compound & space group & system & functional & remark & result \\
\hline
gaseous SbHCl & - & name: chlorohydridoantimony & ωB97M-V//ωB97X-D3(BJ) & - & proportion of Sb 5p character in the extra electron's orbital in the optimised anion structure 94 %; proportion of Cl 3p character in the extra electron's orbital in the optimised anion structure 5 %; RMS orbital radius of the additional electron in the relaxed negative ion 1.9 angstrom \\
amorphous mixed oxide of indium, gallium and zinc in the atomic proportions 2:1:3 & - & Zn atom (neighbours O at 1.92, 1.93, 1.97 and 1.97 Å; nearest metal Ga at 2.93 Å; 4.37 Å from the defect) at an O vacancy holding one H (charge 0; as H on metal; the missing O was bonded to 2 In, 1 Ga and 1 Zn; nearest metals Zn at 2.1 Å, In at 2.2 Å, In at 2.2 Å, Ga at 2.2 Å and Zn at 3.4 Å) & HSE06 on r²SCAN geometries & a learned potential made the glass; this form is never the stable one in HSE06 & local s spin magnetization inside the PAW sphere -0.002 electrons; α minus β p-electron population in the atom's PAW sphere -0.003 electrons; d-projected spin population within the atomic PAW sphere 0.002 electrons \\
unimolecular gas-phase decomposition of RuCl2(NH2) to RuCl2 + NH2 & - & - & CCSD(T)//ωB97X-D3(BJ) & not checked against measurements & ΔE_diss(0 K) 2.20 eV \\
MoSi2 & I4/mmm & randomly placed interstitial H atoms, 5.8 per 100 lattice sites & DFT-PBEsol & - & typical spacing from one hydrogen atom to the closest other hydrogen atom 3.35 angstrom; typical separation of H from its nearest Mo neighbour 1.84 angstrom; typical separation of H from its nearest Si neighbour 1.80 angstrom; typical spacing from one molybdenum atom to the closest other molybdenum atom 3.20 angstrom; typical separation of Mo from its nearest Si neighbour 2.56 angstrom; typical spacing from one silicon atom to the closest other silicon atom 2.57 angstrom \\
PtTl2 & I4/mcm & relaxed using the r2SCAN functional & LAK + Boltzmann transport with a constant mean free path & the same calculation in r2SCAN missed its lab check; a component's sign depends on the scattering that is assumed & ordinary Hall coefficient R_0 at 295 K in a weak field parallel to a (negative for electron-like carriers) -3.85 ×10⁻¹⁰ m³/C; ordinary part of the weak-field Hall coefficient at 295 K for H//c (R_H < 0 if electron-like) -6.83 ×10⁻¹⁰ m³/C; ordinary R_H at 295 K (low-field limit, directional average, negative if electron-like) -4.84 ×10⁻¹⁰ m³/C \\
InGaZnO4 & P2/m & silver on the gallium site (AgGa), cation-ordered cell, M = 1 μB at charge -1, M = 0 μB at charge -2 & DD-r²SCAN & such values missed their lab check & E_opt (vertical), electron photoionization to the conduction band from charge -2 2.14 eV; vertical photoluminescence energy for hole capture at charge -2 1.95 eV \\
gas-phase dissociation ZnCl2(C2H4)⁺ (in loosely held pieces) → ZnCl(C2H4) + Cl⁺ & - & - & ωB97M-V//ωB97X-D3(BJ) & not checked against measurements; DFT may falsely share the charge between the ion's pieces & dissociation energy (T = 0 K) 7.42 eV \\
the gas-phase addition MoO2Br2 + HI → MoO(OH)Br2I & - & - & transition-state theory with Eckart tunneling on ωB97M-V//ωB97X-D3(BJ) & not checked against measurements; part of the path wasn't followed, so the barrier may be higher; may be far slower at low pressure & base-10 logarithm of the high-pressure-limit probability of reaction per collision at 100 °C -13.8; base-10 logarithm of the high-pressure-limit probability of reaction per collision at 200 °C -11.8; base-10 logarithm of the high-pressure-limit probability of reaction per collision at 300 °C -10.5; base-10 logarithm of the high-pressure-limit probability of reaction per collision at 400 °C -9.6 \\
SiH3* ⟶ SiH2* + H* dissociation on the mixed Ru/Si-terminated (110) facet of RuSi (CsCl type) & - & - & harmonic transition-state theory on r²SCAN+rVV10//rev-vdW-DF2 & the same calculation in rev-vdW-DF2 missed its lab check on barriers & base-10 logarithm of the forward reaction rate constant in s⁻¹ at 200 °C 6.7; base-10 logarithm of the forward reaction rate constant in s⁻¹ at 300 °C 7.9; base-10 logarithm of the forward reaction rate constant in s⁻¹ at 400 °C 8.8; log10 of the backward rate constant in site⁻¹ s⁻¹ at 300 °C and unit coverages 10.3 \\
4H-SiC & - & vacancy–nitrogen defect pair (VSi–NC), most stable geometry for each charge state & DFT-HSE06 & not checked against measurements & lowest principal elastic dipole moment at charge -1 and E_F = E_v (positive sign: defect expands the lattice) -3.7 eV; intermediate principal value of the elastic dipole tensor (positive = expansive) for charge state -1, Fermi level at the VBM -1.2 eV; largest elastic dipole eigenvalue at charge -1, Fermi energy at the valence-band maximum (positive if the lattice expands) 5.6 eV \\
the gas-phase ligand exchange MoO2F2 + SiH3N(CH3)2 → MoO2(N(CH3)2)F + SiH3F & - & - & PW6B95-D3(BJ)//ωB97X-D3(BJ) & not checked against measurements & enthalpy of activation at 298 K (singlet pathway, from separated reactants) -31.0 kJ mol⁻¹ \\
beta-Si3N4 & P63/m & interstitial S, in the lowest form on its migration path & DFT-PBEsol & a rival form or path lies close; not checked against measurements & relaxation volume for q = -2, E_F at the VBM 2.4 Å3; ΔV_rel (q = -2, E_F = E_C) -1.9 Å3 \\
the 180° domain wall on (10-10) in wurtzite GaN & - & the zigzag inversion boundary IDB*, at -1% biaxial strain across the polar axis & HSE06 on r²SCAN+rVV10 geometries & not checked against measurements; small changes of the gap are unreliable & calculated E_gap (of a single domain, on the supercell's k-mesh) 3.3 eV; calculated E_gap (with the walls, on the supercell's k-mesh) 3.3 eV; valence-band edge shift with respect to the single domain -0.02 eV; CBO relative to a single domain 0.04 eV \\
gaseous Ru(O2CH)2 & - & name: bis(formato)ruthenium & CCSD(T)//ωB97X-D3(BJ) & not checked against measurements & vertical ionization energy 8.76 eV; adiabatic ionisation potential (AIP) 8.57 eV; vertical electron affinity 1.39 eV \\
additional H atom in a-Ta2N & - & one cell, most stable site, distances to neighboring Ta atoms 1.98, 2.00 and 2.00 Å, without ZPE correction & RPBE on rescaled r²SCAN geometries & not checked against measurements; a learned potential made the glass & E_sol (most stable site, per atom, vs. H2 gas) -0.49 eV \\
monoclinic ZrO2 & P21/c & interstitial titanium (Ti_i) & G₀W₀@r²SCAN + r²SCAN relaxation energies & a lower state may be missing; less sure for a partly filled d or f shell; an unsure finite-size correction; the host's gap may be too narrow; not converged with the cell's size; not checked against measurements & (3+/4+) level relative to the valence band maximum 2.54 eV \\